gas-phase dissociative ionization e⁻ + Hf(NH2)(NMe2)3 → Hf(NH2)(NMe2)2 + NMe2⁺ + 2 e⁻
functional: B2GP-PLYP-D3(BJ)//ωB97X-D3(BJ)
remark: not checked against measurements; a ground state's spin is unsure; the ion is taken intact, though it has a lower isomer
thermochemical threshold energy at 0 K: 12.96 eV

H-transfer step from adsorbed CH2CH to the Rh(211) surface, CH2CH* → C2H2* + H*
functional: harmonic transition-state theory on optB88-vdW//rev-vdW-DF2
remark: the same calculation in rev-vdW-DF2 missed its lab check on barriers
log10 of the forward rate constant in s⁻¹ (200 °C): 8.6
log10 of the forward rate constant in s⁻¹ (300 °C): 9.3
log10 of the forward rate constant in s⁻¹ (400 °C): 9.8
log10 of the backward rate constant in s⁻¹ (300 °C, per site at unit coverages): 5.3